Computed values

When a substitutional C impurity neighboring interstitial Cl in c-silicon (μ_tot(q = +1) = 0 μB, μ_tot(q = 0) = 1 μB) is calculated with DD-r²SCAN (remark: from an extrapolated curve; such values missed their lab check), the relaxation energy (charge 0, from the geometry of charge +1) is 0.16 eV and the Huang Rhys factor (charge 0, from the geometry of charge +1) is 6.5.
We ran HISS on a vacancy of Si next to interstitial H in 4H-SiC (P63mc) (on the hexagonal site of Si, net spin 2 μB at charge -1 and 1 μB at charge -2, in a metastable form at charge -2) (remark: the spin is unsure; such values missed their lab check) and found that its relaxation energy (charge -1, from the geometry of charge -2) is 0.40 eV, its Huang Rhys factor (charge -1, from the geometry of charge -2) is 7.1, its effective phonon energy (charge -1, along the -1/-2 configuration coordinate) is 50 meV, its relaxation energy (charge -2, from the geometry of charge -1) is 0.45 eV, its Huang Rhys factor (charge -2, from the geometry of charge -1) is 6.6 and its effective phonon energy (charge -2, along the -1/-2 configuration coordinate) is 62 meV.
When Sn on La's site in hexagonal La2O3 (P-3m1) (net spin 0 μB at charge +1 and 1 μB at charge 0, in a metastable form at charge 0) is calculated with DD-r²SCAN (remark: one charge is never the lowest (negative U); such values missed their lab check), the relaxation energy (charge +1, from the geometry of charge 0) is 2.30 eV.
When Mg on Al's site in alpha-Al2O3 (R-3c) (net spin 1 μB at charge 0 and 0 μB at charge -1) is calculated with DD-r²SCAN (remark: from an extrapolated curve; such values missed their lab check), the relaxation energy (charge 0, from the geometry of charge -1) is 1.55 eV and the Huang Rhys factor (charge 0, from the geometry of charge -1) is 23.
When Mg replacing Si neighboring interstitial H in β-silicon nitride (overall spin moment 1 μB when the defect charge is 0, 0 μB when it is -1, metastable arrangement when it is -1) is calculated with r2SCAN (remark: from an extrapolated curve; such values missed their lab check), the relaxation energy (charge 0, from the geometry of charge -1) is 0.51 eV and the Huang Rhys factor (charge 0, from the geometry of charge -1) is 6.8.
We ran HISS on Al replacing Ga neighboring Li replacing Zn in InGaZnO₄ (IGZO) (No. 10) (cation-ordered structure, total magnetic moment 1 μB for q = 0 and 0 μB for q = -1) (remark: the pair isn't bound at some charges; from an extrapolated curve; such values missed their lab check) and found that its relaxation energy (charge 0, from the geometry of charge -1) is 1.26 eV and its Huang Rhys factor (charge 0, from the geometry of charge -1) is 33.
We ran HSE06 on Re replacing Mg in rock-salt magnesium oxide (μ_tot(q = 0) = 1 μB, μ_tot(q = -1) = 0 μB) (remark: such values missed their lab check) and found that its relaxation energy (charge 0, from the geometry of charge -1) is 1.18 eV, its Huang Rhys factor (charge 0, from the geometry of charge -1) is 15, its effective phonon energy (charge 0, along the 0/-1 configuration coordinate) is 73 meV, its relaxation energy (charge -1, from the geometry of charge 0) is 1.20 eV, its Huang Rhys factor (charge -1, from the geometry of charge 0) is 16 and its effective phonon energy (charge -1, along the 0/-1 configuration coordinate) is 71 meV.
When the O self-interstitial in HfZrO₄ (HZO) (No. 7) (overall spin moment 0 μB when the defect charge is +2, 1 μB when it is +1, metastable arrangement when it is +2) is calculated with HISS (remark: a lower electronic state was found; one charge is never the lowest (negative U); such values missed their lab check), the relaxation energy (charge +2, from the geometry of charge +1) is 2.19 eV and the relaxation energy (charge +1, from the geometry of charge +2) is 4.87 eV.
When Cu on Ga's site in CuAu-I ordered InGaAs2 (P-4m2) (net spin 1 μB at charge -1 and 0 μB at charge -2) is calculated with HISS (remark: such values missed their lab check), the relaxation energy (charge -1, from the geometry of charge -2) is 0.10 eV, the Huang Rhys factor (charge -1, from the geometry of charge -2) is 7.6, the effective phonon energy (charge -1, along the -1/-2 configuration coordinate) is 12 meV, the relaxation energy (charge -2, from the geometry of charge -1) is 0.11 eV, the Huang Rhys factor (charge -2, from the geometry of charge -1) is 7.7 and the effective phonon energy (charge -2, along the -1/-2 configuration coordinate) is 12 meV.
When Mo replacing In neighboring an In-site vacancy in bixbyite indium oxide (No. 206) (In sites: CN = 6 to O, d_avg = 2.19 Å, and CN = 6 to O, d_avg = 2.19 Å, M = 0 μB (q = +2), 1 μB (q = +1), metastable at q = +1) is calculated with DD-r²SCAN (remark: one charge is never the lowest (negative U); such values missed their lab check), the relaxation energy (charge +2, from the geometry of charge +1) is 1.07 eV, the Huang Rhys factor (charge +2, from the geometry of charge +1) is 28, the effective phonon energy (charge +2, along the +2/+1 configuration coordinate) is 35 meV, the relaxation energy (charge +1, from the geometry of charge +2) is 1.19 eV, the Huang Rhys factor (charge +1, from the geometry of charge +2) is 32 and the effective phonon energy (charge +1, along the +2/+1 configuration coordinate) is 33 meV.
We ran HISS on S replacing O in rutile tin dioxide (No. 136) (overall spin moment 0 μB when the defect charge is +6, 1 μB when it is +5, metastable arrangement when it is +5) (remark: it has rearranged away from the named sites; one charge is never the lowest (negative U); the same atoms are lower as another defect; an unsure charge correction; such values missed their lab check) and found that its relaxation energy (charge +6, from the geometry of charge +5) is 3.19 eV.
We ran r2SCAN on N replacing O neighboring a Ga-site vacancy in beta-gallium oxide (4 O around the Ga site (mean 1.84 Å) and 3 Ga around the O site (mean 1.87 Å), M = 1 μ_B for charge +1, 2 μ_B for charge 0, charge +1 in its metastable form) (remark: it has rearranged away from the named sites; the same atoms are lower as another defect; one charge is never the lowest (negative U); such values missed their lab check) and found that its relaxation energy (charge +1, from the geometry of charge 0) is 1.70 eV.
When F replacing N neighboring interstitial H in wurtzite gallium nitride (μ_tot(q = +3) = 0 μB, μ_tot(q = +2) = 1 μB) is calculated with r2SCAN (remark: one charge is never the lowest (negative U); the pair isn't bound at some charges; from an extrapolated curve; such values missed their lab check), the relaxation energy (charge +2, from the geometry of charge +3) is 0.92 eV.
We ran DD-r²SCAN on F replacing O neighboring Ti replacing Hf in monoclinic hafnium oxide (No. 14) (3-fold Hf-coordinated O site, mean distance 2.08 Å, total magnetic moment 0 μB for q = +1 and 1 μB for q = 0, metastable configuration for q = 0) (remark: such values missed their lab check) and found that its relaxation energy (charge +1, from the geometry of charge 0) is 1.11 eV, its Huang Rhys factor (charge +1, from the geometry of charge 0) is 21, its effective phonon energy (charge +1, along the +1/0 configuration coordinate) is 49 meV, its relaxation energy (charge 0, from the geometry of charge +1) is 1.16 eV, its Huang Rhys factor (charge 0, from the geometry of charge +1) is 23 and its effective phonon energy (charge 0, along the +1/0 configuration coordinate) is 46 meV.
When an As-site vacancy neighboring interstitial H in zinc-blende gallium arsenide (No. 216) (μ_tot(q = -1) = 1 μB, μ_tot(q = -2) = 0 μB) is calculated with HISS (remark: one charge is never the lowest (negative U); the same atoms are lower as another defect; such values missed their lab check), the relaxation energy (charge -2, from the geometry of charge -1) is 0.84 eV.
When Ru replacing Cd in zinc-blende cadmium telluride (No. 216) (μ_tot(q = 0) = 4 μB, μ_tot(q = -1) = 3 μB) is calculated with r2SCAN (remark: such values missed their lab check), the relaxation energy (charge 0, from the geometry of charge -1) is 0.12 eV, the Huang Rhys factor (charge 0, from the geometry of charge -1) is 9.0, the effective phonon energy (charge 0, along the 0/-1 configuration coordinate) is 12 meV, the relaxation energy (charge -1, from the geometry of charge 0) is 0.13 eV, the Huang Rhys factor (charge -1, from the geometry of charge 0) is 8.9 and the effective phonon energy (charge -1, along the 0/-1 configuration coordinate) is 12 meV.
When Sr replacing Zr in baddeleyite (zirconia) (μ_tot(q = +1) = 1 μB, μ_tot(q = 0) = 0 μB) is calculated with HISS (remark: the same atoms are lower as another defect; such values missed their lab check), the relaxation energy (charge +1, from the geometry of charge 0) is 1.48 eV, the Huang Rhys factor (charge +1, from the geometry of charge 0) is 39, the effective phonon energy (charge +1, along the +1/0 configuration coordinate) is 34 meV, the relaxation energy (charge 0, from the geometry of charge +1) is 1.58 eV, the Huang Rhys factor (charge 0, from the geometry of charge +1) is 41 and the effective phonon energy (charge 0, along the +1/0 configuration coordinate) is 34 meV.
When Pt on Ti's site in rutile TiO2 (P42/mnm) (net spin 0 μB at charge 0 and 1 μB at charge -1) is calculated with r2SCAN (remark: depends on the cell's size; such values missed their lab check), the relaxation energy (charge 0, from the geometry of charge -1) is 0.47 eV, the Huang Rhys factor (charge 0, from the geometry of charge -1) is 8.6, the effective phonon energy (charge 0, along the 0/-1 configuration coordinate) is 37 meV and the effective phonon energy (charge -1, along the 0/-1 configuration coordinate) is 31 meV.
When the C self-interstitial in diamond (carbon) (μ_tot(q = +1) = 1 μB, μ_tot(q = 0) = 0 μB) is calculated with HSE06 (remark: the spin is unsure; may be a broken-symmetry spin state; such values missed their lab check), the relaxation energy (charge +1, from the geometry of charge 0) is 0.23 eV, the Huang Rhys factor (charge +1, from the geometry of charge 0) is 2.8, the effective phonon energy (charge +1, along the +1/0 configuration coordinate) is 82 meV, the relaxation energy (charge 0, from the geometry of charge +1) is 0.16 eV, the Huang Rhys factor (charge 0, from the geometry of charge +1) is 2.3 and the effective phonon energy (charge 0, along the +1/0 configuration coordinate) is 71 meV.
We ran DD-r²SCAN on Al replacing Si in zircon (ZrSiO₄) (μ_tot(q = 0) = 1 μB, μ_tot(q = -1) = 0 μB) (remark: the same atoms are lower as another defect; such values missed their lab check) and found that its relaxation energy (charge 0, from the geometry of charge -1) is 1.13 eV, its Huang Rhys factor (charge 0, from the geometry of charge -1) is 26, its effective phonon energy (charge 0, along the 0/-1 configuration coordinate) is 37 meV, its relaxation energy (charge -1, from the geometry of charge 0) is 1.49 eV, its Huang Rhys factor (charge -1, from the geometry of charge 0) is 31 and its effective phonon energy (charge -1, along the 0/-1 configuration coordinate) is 42 meV.
When C replacing O neighboring F replacing O in alpha-quartz silica (No. 154) (μ_tot(q = +1) = 0 μB, μ_tot(q = 0) = 1 μB) is calculated with DD-r²SCAN (remark: such values missed their lab check), the relaxation energy (charge +1, from the geometry of charge 0) is 1.23 eV, the Huang Rhys factor (charge +1, from the geometry of charge 0) is 27, the effective phonon energy (charge +1, along the +1/0 configuration coordinate) is 38 meV, the relaxation energy (charge 0, from the geometry of charge +1) is 1.37 eV, the Huang Rhys factor (charge 0, from the geometry of charge +1) is 27 and the effective phonon energy (charge 0, along the +1/0 configuration coordinate) is 42 meV.
When Si replacing Zn neighboring interstitial H in wurtzite zinc oxide (μ_tot(q = +2) = 1 μB, μ_tot(q = +1) = 0 μB) is calculated with HISS (remark: one charge is never the lowest (negative U); the pair isn't bound at some charges; such values missed their lab check), the relaxation energy (charge +2, from the geometry of charge +1) is 1.71 eV, the Huang Rhys factor (charge +2, from the geometry of charge +1) is 38, the effective phonon energy (charge +2, along the +2/+1 configuration coordinate) is 42 meV, the relaxation energy (charge +1, from the geometry of charge +2) is 1.53 eV, the Huang Rhys factor (charge +1, from the geometry of charge +2) is 26 and the effective phonon energy (charge +1, along the +2/+1 configuration coordinate) is 57 meV.
When interstitial Pd in zinc-blende boron phosphide is calculated with HSE06 (remark: a lower state may be missing; unreliable, as a larger cell changes the relaxation energy greatly; this method missed its lab check on levels), the relaxation energy (electron capture at charge +1) is 0.46 eV and the mean phonon energy (electron capture at charge +1) is 38 meV.
When O replacing F in CaF₂ (calcium fluoride) (No. 225) (μ_tot(q = +1) = 0 μB, μ_tot(q = 0) = 1 μB) is calculated with DD-r²SCAN (remark: a lower electronic state was found; such values missed their lab check), the relaxation energy (charge +1, from the geometry of charge 0) is 3.98 eV and the relaxation energy (charge 0, from the geometry of charge +1) is 6.47 eV.
We ran r2SCAN on Sb replacing N in w-aluminum nitride (μ_tot(q = +3) = 3 μB, μ_tot(q = +2) = 2 μB) (remark: the spin is unsure; such values missed their lab check) and found that its relaxation energy (charge +3, from the geometry of charge +2) is 0.59 eV, its Huang Rhys factor (charge +3, from the geometry of charge +2) is 12, its effective phonon energy (charge +3, along the +3/+2 configuration coordinate) is 40 meV, its relaxation energy (charge +2, from the geometry of charge +3) is 0.65 eV, its Huang Rhys factor (charge +2, from the geometry of charge +3) is 12 and its effective phonon energy (charge +2, along the +3/+2 configuration coordinate) is 44 meV.
When As replacing In in zinc-blende indium phosphide (No. 216) (μ_tot(q = +1) = 1 μB, μ_tot(q = 0) = 0 μB) is calculated with r2SCAN (remark: such values missed their lab check), the relaxation energy (charge +1, from the geometry of charge 0) is 0.17 eV, the Huang Rhys factor (charge +1, from the geometry of charge 0) is 7.3, the effective phonon energy (charge +1, along the +1/0 configuration coordinate) is 21 meV, the relaxation energy (charge 0, from the geometry of charge +1) is 0.17 eV, the Huang Rhys factor (charge 0, from the geometry of charge +1) is 7.5 and the effective phonon energy (charge 0, along the +1/0 configuration coordinate) is 21 meV.
When a substitutional B impurity neighboring a lattice vacancy in diamond-cubic germanium (μ_tot(q = -2) = 1 μB, μ_tot(q = -3) = 0 μB) is calculated with r2SCAN (remark: the pair isn't bound at some charges; less sure for a partly filled level; depends on the cell's size; one charge would lose its carrier to a band; such values missed their lab check), the relaxation energy (charge -2, from the geometry of charge -3) is 0.04 eV, the Huang Rhys factor (charge -2, from the geometry of charge -3) is 3.0, the effective phonon energy (charge -2, along the -2/-3 configuration coordinate) is 13 meV, the relaxation energy (charge -3, from the geometry of charge -2) is 0.04 eV, the Huang Rhys factor (charge -3, from the geometry of charge -2) is 3.3 and the effective phonon energy (charge -3, along the -2/-3 configuration coordinate) is 14 meV.
We ran HISS on Cd replacing Ge in rutile germanium dioxide (μ_tot(q = 0) = 2 μB, μ_tot(q = -1) = 1 μB) (remark: such values missed their lab check) and found that its relaxation energy (charge 0, from the geometry of charge -1) is 0.75 eV, its Huang Rhys factor (charge 0, from the geometry of charge -1) is 10, its effective phonon energy (charge 0, along the 0/-1 configuration coordinate) is 62 meV, its relaxation energy (charge -1, from the geometry of charge 0) is 0.80 eV, its Huang Rhys factor (charge -1, from the geometry of charge 0) is 11 and its effective phonon energy (charge -1, along the 0/-1 configuration coordinate) is 66 meV.
We ran HSE06 on a Ga-on-P antisite defect in zinc-blende gallium phosphide (μ_tot(q = -1) = 1 μB, μ_tot(q = -2) = 0 μB) (remark: such values missed their lab check) and found that its relaxation energy (charge -1, from the geometry of charge -2) is 0.26 eV, its Huang Rhys factor (charge -1, from the geometry of charge -2) is 12, its effective phonon energy (charge -1, along the -1/-2 configuration coordinate) is 20 meV, its relaxation energy (charge -2, from the geometry of charge -1) is 0.30 eV, its Huang Rhys factor (charge -2, from the geometry of charge -1) is 12 and its effective phonon energy (charge -2, along the -1/-2 configuration coordinate) is 23 meV.
When interstitial H in wurtzite beryllium oxide (No. 186) (overall spin moment 0 μB when the defect charge is +1, 1 μB when it is 0, metastable arrangement when it is 0) is calculated with r2SCAN (remark: one charge is never the lowest (negative U); such values missed their lab check), the relaxation energy (charge +1, from the geometry of charge 0) is 3.48 eV, the Huang Rhys factor (charge +1, from the geometry of charge 0) is 33, the effective phonon energy (charge +1, along the +1/0 configuration coordinate) is 101 meV, the effective phonon energy (charge 0, along the +1/0 configuration coordinate) is 82 meV and the emission width at 0 K (hole capture at charge 0) is 1.12 eV.
When Ca replacing Si in zinc-blende GeSi (No. 216) is calculated with HSE06 (remark: a charge may not be stable; unreliable, as a larger cell changes the relaxation energy greatly), the relaxation energy (hole capture at charge -2) is 0.25 eV and the mean phonon energy (hole capture at charge -2) is 18 meV.